PET-OMat-S+D3(BJ) (machine-learned potential) gives Ru substituting for Mo in CsMo3S3 (P63/m) (1 in 12) a substitution energy of 0.83 eV.
PET-OMAD-S (machine-learned potential) gives the point defect Zn_Au in L21 InAu2Zr (sublattice concentration 1/16) a substitution energy of 0.78 eV.
r2SCAN+SOC gives Bi substituting for As (site 3 of 5) in In4Ga4P3As5 (Pm) (1 in 10) a substitution energy of 1.37 eV.
LAK predicts that the point defect B_Ge (site 5 of 5) in trigonal germanium carbide (P3m1) (sublattice concentration 1/15) (remark: doubtful: it includes the strain energy of another functional's geometry) has a substitution energy of 1.37 eV.
rSCAN predicts that the point defect Ca_In in wolframite-type indium vanadate (sublattice concentration 1/4) (remark: doubtful: it includes the strain energy of another functional's geometry) has a substitution energy of -1.44 eV.
GGA-PBEsol gives Li substituting for Na (site 2 of 2) in Na2CdSnS4 (I-4) (1 in 8) a substitution energy of 0.05 eV.
GGA-PBEsol predicts that the point defect Ru_Mn in rhombohedral Ga4Mn (R-3m) (sublattice concentration 1/6) has a substitution energy of 0.16 eV.
MACE-MPA-0 (machine-learned potential) predicts that the point defect Zr_Ti in tetragonal Zn3NbTi2 (P4/mmm) (sublattice concentration 1/8) has a substitution energy of 0.01 eV.
HSE predicts that Hg substituting for Cu in Cu2InGaS4 (I-42m) (1 in 8) (remark: doubtful: it includes the strain energy of another functional's geometry) has a substitution energy of 2.15 eV.
SCAN+rVV10 predicts that the point defect Bi_Se (site 1 of 2) in rhombohedral SnGe4Se2Te3 (R3m) (sublattice concentration 1/8) (remark: doubtful: it includes the strain energy of another functional's geometry) has a substitution energy of 1.01 eV.
LDA gives the point defect Ga_B in hexagonal NaBC (P-6m2) (sublattice concentration 1/12) (remark: doubtful: it includes the strain energy of another functional's geometry) a substitution energy of 2.64 eV.
HSE gives Cl substituting for F (2-fold site) in NaAgTl2F6 (R3) (1 in 18) a substitution energy of 1.43 eV.